Calculated properties

SnSi2Ge3 (P3m1)
functional: PBEsol
Hill shear modulus: 43.17 GPa
VRH-averaged elastic modulus E: 107.0 GPa
C11: 128.8 GPa
C12: 40.65 GPa
C13: 33.12 GPa
C33: 145.9 GPa

Al5Cu2Ni3 (C2/m, #12)
functional: EAM (force field)
atomic volume: 15.0 Å³/atom

Zr3CN (R3c, #161), oxygen substitutional on nitrogen, on 1 of 6 sublattice sites
functional: r²SCAN
D(E) averaged from about 0.4 eV below to about 0.4 eV above EF: 0.566 states/eV per atom

B2 LiPd, (110) facet, d_slab = 6.2 Å
functional: PBE
theoretical bandgap energy: 0.00 eV